1. pristine TiN(100), reaction MoO2Cl2 → MoO2Cl* + Cl* at a full inhibitor layer of hexanethiol (bound by HexSH → C6H13S* + ½ H2; 5.6 per nm²), 1.78 nm² cell: optB88-vdW//r2SCAN+rVV10 (remark: not checked against measurements; from a constrained structure, not a true saddle; the inhibitors move aside, over an unknown barrier; the top may be a constrained point on the way into the layer) transition-state energy (relative to the separated reactants) 1.68 eV, shift of the transition-state energy by the inhibitor (inhibited less uninhibited surface, each at its best site) 5.17 eV
2. MoO2Cl2 + HCl → MoO(OH)Cl3 (addition, gas phase): ωB97X-D3(BJ) reaction entropy at 298 K and 1 bar -133.1 J/(mol K), zero-point contribution to the reaction enthalpy 12.0 kJ/mol
3. monoclinic gallium oxide, Mn_Ga defect, on the 4i site with 6 O neighbours at a mean 2.00 Å: r2SCAN with HSE06 band edges (remark: this method missed its lab check on levels) zero phonon line (hole capture at charge 0) 2.69 eV, relaxation energy (hole capture at charge 0) 1.06 eV, mean phonon energy (hole capture at charge 0) 64 meV, lower bound on the Huang Rhys factor (hole capture at charge 0) 16.5, classical barrier to nonradiative capture (hole capture at charge 0) 0.62 eV, emission width at 300 K (hole capture at charge 0) 0.67 eV
4. monoclinic IGZO (P2/m, No. 10), nearest-neighbor V_Ga–Hf_In pair, Ga and Zn ordered in rows, charge -1, spin 1/2, on the In site with 6 O at a mean 2.19 Å, about C1 symmetry, nucleus: O with 2 Ga at 1.90 to 1.91 Å and 1 Zn at 1.99 Å, 2.61 Å from the atom with the most spin: HSE net p spin on the atom (in its PAW sphere) 0.027 electrons
5. an O vacancy with added N near the interface of amorphous HfO2 on amorphous In3GaZn2O8, 0.1 Å into the amorphous HfO2 from interface 1: r²SCAN (remark: one site in one model; a metastable level in HSE06; the same calculation in HSE06 missed its lab check) transition level above valence band of amorphous In3GaZn2O8 (+2/+1) 0.25 eV, transition level above valence band of amorphous In3GaZn2O8 (+1/0) 0.97 eV, transition level above valence band of amorphous In3GaZn2O8 (0/-1) 0.75 eV
6. substitutional Al at the Si site 2.6 Å below the Si/Ti-terminated Ti5Si3(0001) surface: rev-vdW-DF2 height of Al above the clean surface's top atoms -2.55 Å, displacement of Al from the lattice site 0.05 Å, distance from Al to the nearest Ti 2.64 Å, distance from Al to the nearest Si 2.91 Å, Bader charge of Al -0.90 e, largest displacement of a host atom 0.09 Å
7. surface reaction SiClOH(ad) → OH(ad) + SiCl(ad) on Si-terminated MoSi2(10-11) (hexagonal phase): optB88-vdW//rev-vdW-DF2 (remark: the same calculation in rev-vdW-DF2 missed its lab check) activation barrier from the adsorbed reactant 0.23 eV
8. O interstitial in an amorphous In-Ga mixed oxide (In:Ga = 1:1 by moles of metal), at a site where it rests at charge 0 as a peroxide ion, with O bonded to Ga at 1.92 Å, In at 2.27 Å, and O bonded to Ga at 1.91 Å, Ga at 2.05 Å, Fermi level at the conduction band minimum, against ½O2: r²SCAN (remark: a learned potential made the glass; not checked against measurements, and a related check on crystals missed; one site in one model) formation energy (charge 0) 0.74 eV, formation energy (charge -2) -0.31 eV
9. single gas-phase pair of neutral K and Y atoms, lowest electronic state found, relative to the separate atoms: scalar-relativistic CCSD(T) (remark: not checked against measurements) interaction energy (2.6 Å apart) 0.897 eV, interaction energy (2.8 Å apart) 0.495 eV, interaction energy (3 Å apart) 0.263 eV
10. anatase TiO2 (001) (bulk I41/amd, free-standing slab, 6 cation layers), 2×2 cell, with 6 HF taken up on each face per 57 Å² cell: PBEsol on r2SCAN+rVV10 geometries (remark: not checked against measurements; these methods wrongly put other TiO2 phases below rutile) energy relative to the bulk rutile (P42/mnm) phase and free HF at 0 K -419.9 meV per cation, energy of the crystal that it was cut from relative to the bulk rutile (P42/mnm) phase -63.4 meV per cation
11. FeB-type TiSi (Pnma), r2SCAN structure, axes b < c < a: PBEsol + Boltzmann transport with a constant relaxation time (remark: the same calculation in r2SCAN missed its lab check on Hall coefficients for a constant mean free path; a component's sign depends on the scattering that is assumed) ordinary weak-field Hall coefficient at 295 K (negative if electron-like) (field along a) -10.9 ×10⁻¹⁰ m³/C, ordinary weak-field Hall coefficient at 295 K (negative if electron-like) (field along b) -22.9 ×10⁻¹⁰ m³/C, ordinary weak-field Hall coefficient at 295 K (negative if electron-like) (field along c) -3.80 ×10⁻¹⁰ m³/C, ordinary weak-field Hall coefficient at 295 K (negative if electron-like) (averaged over directions) -12.5 ×10⁻¹⁰ m³/C
12. amorphous Ta2O5 film with TiN(001) top and bottom electrodes and 5.2 × 10¹⁴ cm⁻² of extra oxygen, Ti atom (bonded to 5 N at 1.94 to 2.13 Å; in the electrode's outer plane) in a stack: r²SCAN (remark: one small model of the interface) Bader charge of Ti (ground state) 1.92 e
13. diamond-cubic germanium, Si_Ge defect, at the measured lattice, charge 0, Td symmetry, local vibrational mode: the only one, 3-fold degenerate: HSE harmonic wavenumber (64-site cell, one k-point) 394 cm-1
14. Zr (P63/mmc), dissolved Si: RPBE on r2SCAN geometries (remark: the same calculation in r2SCAN missed its lab check on differences between solutes) equilibrium activation energy of diffusion by vacancies, from its most stable site 3.06 eV
15. substitutional nitrogen impurity (N_O) in an amorphous oxide of In and Ga in the atomic ratio 1:2, charge -1, as a nitride ion, with N bonded to Ga at 1.86 Å, In at 2.09 Å, In at 2.21 Å, In at 2.27 Å: r²SCAN (remark: a learned potential made the glass) highest harmonic wavenumber of the defect's atoms, with the host held 700 cm-1, Bader charge of that N -1.54 e
16. Ru(0001), with a quarter layer of O in hcp hollows (2×2), Hf atom (bonded to 4 Cl, and to O of the surface) of intact adsorbed HfCl4, coverage 0.99 per nm²: r2SCAN ΔSCF on r2SCAN+rVV10 geometries (remark: not checked against measurements; less sure for a transition metal in a compound) core-level Hf 4f7/2 binding-energy shift (relative to Hf bonded to 4 Cl in gaseous HfCl4, after adding the adsorbate-free surface's work function) -2.81 eV, initial-state part of the Hf 4f7/2 shift (relative to Hf bonded to 4 Cl in gaseous HfCl4, after adding the adsorbate-free surface's work function) -0.04 eV, final-state (screening) part of the Hf 4f7/2 shift (relative to Hf bonded to 4 Cl in gaseous HfCl4, after adding the adsorbate-free surface's work function) -2.77 eV
17. InAs:Cd (F-43m, N_Cd = 5.6×10²⁰ cm⁻³, 3.12% of In sites), periodic array of neutral dopants, at the undoped r2SCAN+rVV10 lattice, no spin-orbit coupling: LAK on r2SCAN geometries (remark: the same calculation in HSE06 missed its lab check) rise of the absorption edge 0.336 eV, optical effective mass of the holes 0.494 m_e, unscreened plasma energy 1.25 eV
18. tetragonal polymorph of HfO2 (P42/nmc), clamped to the polar phase's (101) plane at +2% biaxial strain, in its own lowest orientation: LDA (remark: the same calculation in r2SCAN+rVV10 missed its lab check; the tetragonal cell is distorted, and is tetragonal only on average) mean static permittivity (at fixed strain) 33.2, static permittivity normal to the film (at fixed strain, with its fourfold axis at about 45° to the film's normal) 27.7, lowest principal static permittivity (at fixed strain) 19.0, middle principal static permittivity (at fixed strain) 37.6, highest principal static permittivity (at fixed strain) 42.8
19. gaseous Mo(CO)3⁻, doublet, anion of: tricarbonylmolybdenum: ωB97X-D3(BJ) Mo-C distance (center to ligand) 1.902 Å, C-Mo-C angle 84 degrees
20. a (110) superlattice of perovskite SrTiO3 and LaAlO3, 3 and 1 cation planes in turn, stress-free: r2SCAN+rVV10 (remark: not checked against measurements) energy relative to 0.75 perovskite SrTiO3 + 0.25 perovskite LaAlO3 38.3 meV per formula unit
21. silanol-terminated SiO2(101) in the α-cristobalite structure, αOH = 4.9 OH/nm² (single silanols only), reaction O-H* + BCl3 → O-BCl2* + HCl (first ligand exchange), 1.63 nm² cell: HSE06-D3(BJ)//r2SCAN+rVV10 (remark: not checked against measurements; other bonds change too) reaction energy (from the separated reactants to the separated products) -0.68 eV, reaction energy (from the separated reactants to the adsorbed products, before desorption) -1.11 eV, desorption energy of the gaseous product 0.44 eV
22. HfZrO4 (Pc), Ga on Hf's site, polar orthorhombic phase, Hf and Zr in alternate (001) planes, charge 0, spin 1/2, about C1 symmetry, nucleus: Ga with 6 O at 1.98 to 2.05 Å, part of the defect, 2.03 Å from the atom with the most spin: DD-PBE0 on HSE06 geometries (remark: a lower, rearranged state exists; the isotropic part lacks core polarization) isotropic ⁶⁹Ga hyperfine coupling a -76.6 MHz, axial ⁶⁹Ga hyperfine coupling b (A∥ = a + 2b) 0.81 MHz
23. a single Ru adatom on bare CoSi2(111), ending in a Si-Co-Si trilayer: rev-vdW-DF2 (remark: the same calculation in r2SCAN+rVV10 missed its lab check on barriers; functionals disagree on its spin) hopping diffusion barrier in the easiest direction 2.302 eV
24. solid Zr(C15H28N3)(hmds)(NMe2)2 (C15H28N3 has SMILES CN(C)C(=NC1CCCCC1)[N-]C1CCCCC1), molecular crystal, space group P-1, 2 formula units per primitive cell: rev-vdW-DF2 density 1.227 g/cm³